r2SCAN+rVV10 run on Be/Si co-substituted GaN in the layered hexagonal phase, kept flat, with cation-site fractions of 16.7% and 16.7%, respectively, zero pressure, one Ga32Be8Si8N48 SQS (remark: not checked against measurements) finished: energy relative to the wurtzite phase = 489.0 meV per formula unit
DFT-LDA run on rock salt Al0.75Sc0.25N with Mg on 8.33% of the cation sites and Hf on 8.33% of the cation sites, stress-free, one quasi-random Al28Sc12Hf4Mg4N48 cell (remark: the same calculation in r2SCAN+rVV10 missed its lab check) finished: energy relative to the wurtzite phase = -41.1 meV per formula unit
r²SCAN run on Ca/Sn co-substituted AlN in the layered hexagonal phase, kept flat, with cation-site fractions of 12.5% and 12.5%, respectively, zero pressure, one Al36Ca6Sn6N48 SQS (remark: not checked against measurements) finished: energy relative to the wurtzite phase = 249.8 meV per formula unit
r²SCAN run on zinc blende GaN with Mg on 4.17% of the cation sites and Ta on 2.08% of the cation sites, stress-free, one quasi-random Ga45Mg2TaN48 cell (remark: not checked against measurements) finished: energy relative to the wurtzite phase = 25.7 meV per formula unit
r2SCAN+rVV10 run on Zn/Sn co-substituted AlN in the layered hexagonal phase, kept flat, with cation-site fractions of 4.17% and 4.17%, respectively, zero pressure, one Al44Zn2Sn2N48 SQS (remark: not checked against measurements) finished: energy relative to the wurtzite phase = 246.9 meV per formula unit
GGA-PBEsol run on rs-GaN with 8.33 cation% Li and 8.33 cation% Ta, zero pressure, one Ga40Li4Ta4N48 SQS (remark: the same calculation in r2SCAN+rVV10 missed its lab check) finished: energy relative to the wurtzite phase = 506.5 meV per formula unit
DFT-LDA run on B/Gd co-substituted AlN in the layered hexagonal phase, kept flat, with cation-site fractions of 8.33% and 8.33%, respectively, zero pressure, one Al40B4Gd4N48 SQS (remark: not checked against measurements) finished: energy relative to the wurtzite phase = 251.2 meV per formula unit
HSE06 on r2SCAN+rVV10 geometries run on rock salt GaN with Zn on 25% of the cation sites and W on 8.33% of the cation sites, stress-free, one quasi-random Ga32Zn12W4N48 cell (remark: the same calculation in r2SCAN+rVV10 missed its lab check) finished: energy relative to the wurtzite phase = 664.5 meV per formula unit
r²SCAN run on Na/Ga co-substituted ZnO in the layered hexagonal phase, kept flat, with cation-site fractions of 4.17% and 4.17%, respectively, zero pressure, one Zn44Na2Ga2O48 SQS (remark: not checked against measurements) finished: energy relative to the wurtzite phase = 106.7 meV per formula unit
r²SCAN run on zb-GaN:Sr,Ge with Sr on 25% and Ge on 25% of cation sites, zero pressure, one Ga24Sr12Ge12N48 SQS (remark: not checked against measurements) finished: energy relative to the wurtzite phase = 95.5 meV per formula unit
r2SCAN+rVV10 run on rs-AlN with 4.17 cation% Sr and 4.17 cation% Si, zero pressure, one Al44Sr2Si2N48 SQS (remark: this method missed its lab check) finished: energy relative to the wurtzite phase = 422.4 meV per formula unit
HSE06 on r2SCAN+rVV10 geometries run on zinc-blende-type ZnS alloyed with Cd at a cation fraction of 33.3%, zero pressure, one Zn32Cd16S48 SQS (remark: not checked against measurements) finished: energy relative to the wurtzite phase = -2.7 meV per formula unit
r2SCAN+rVV10 run on zinc blende ZnS with Ca on 16.7% of the cation sites, stress-free, one quasi-random Zn40Ca8S48 cell (remark: not checked against measurements) finished: energy relative to the wurtzite phase = 10.0 meV per formula unit
r2SCAN+rVV10 run on zinc blende GaN with Mg on 25% of the cation sites and Mo on 8.33% of the cation sites, stress-free, one quasi-random Ga32Mg12Mo4N48 cell (remark: not checked against measurements) finished: energy relative to the wurtzite phase = -16.3 meV per formula unit
r2SCAN+rVV10 run on Be/Ge co-substituted AlN in the layered hexagonal phase, kept flat, with cation-site fractions of 8.33% and 8.33%, respectively, zero pressure, one Al40Be4Ge4N48 SQS (remark: not checked against measurements) finished: energy relative to the wurtzite phase = 257.4 meV per formula unit
r2SCAN+rVV10 run on zb-Al0.75Sc0.25N:Zn,Si with Zn on 4.17% and Si on 4.17% of cation sites, zero pressure, one Al32Sc12Si2Zn2N48 SQS (remark: not checked against measurements) finished: energy relative to the wurtzite phase = 103.3 meV per formula unit
DFT-LDA run on Sr/Sn co-substituted GaN in the layered hexagonal phase, kept flat, with cation-site fractions of 12.5% and 12.5%, respectively, zero pressure, one Ga36Sr6Sn6N48 SQS (remark: not checked against measurements) finished: energy relative to the wurtzite phase = 369.6 meV per formula unit
DFT-LDA run on rock salt AlN with Be on 25% of the cation sites and Ti on 25% of the cation sites, stress-free, one quasi-random Al24Be12Ti12N48 cell (remark: the same calculation in r2SCAN+rVV10 missed its lab check) finished: energy relative to the wurtzite phase = 110.3 meV per formula unit
HSE06 on r2SCAN+rVV10 geometries run on Li/Al co-substituted ZnO in the layered hexagonal phase, kept flat, with cation-site fractions of 8.33% and 8.33%, respectively, zero pressure, one Zn40Li4Al4O48 SQS (remark: not checked against measurements) finished: energy relative to the wurtzite phase = 86.8 meV per formula unit
r²SCAN run on Be/Zr co-substituted GaN in the layered hexagonal phase, kept flat, with cation-site fractions of 4.17% and 4.17%, respectively, zero pressure, one Ga44Be2Zr2N48 SQS (remark: not checked against measurements) finished: energy relative to the wurtzite phase = 433.7 meV per formula unit
HSE06 on r2SCAN+rVV10 geometries run on Li/Hf co-substituted AlN in the layered hexagonal phase, kept flat, with cation-site fractions of 8.33% and 16.7%, respectively, zero pressure, one Al36Hf8Li4N48 SQS (remark: not checked against measurements) finished: energy relative to the wurtzite phase = 96.8 meV per formula unit
HSE06 on r2SCAN+rVV10 geometries run on zinc blende Zn0.67Mg0.33O doped with Y on 12.5% of cation sites, charge-compensated by cation vacancies on 6.25% of cation sites, zero pressure, one Zn23Mg16Y6O48 SQS (remark: not checked against measurements) finished: energy relative to the wurtzite phase = 34.5 meV per formula unit
GGA-PBEsol run on layered hexagonal GaN alloyed with Fe (8.33% of the cation sublattice), flat layers imposed, zero pressure, one Ga44Fe4N48 SQS (remark: not checked against measurements) finished: energy relative to the wurtzite phase = 423.8 meV per formula unit
r²SCAN run on layered hexagonal (held flat) ZnO with Al on 4.17% of the cation sites and compensating vacancies on 2.08% of the cation sites, stress-free, one quasi-random Zn45Al2O48 cell (remark: not checked against measurements) finished: energy relative to the wurtzite phase = 104.4 meV per formula unit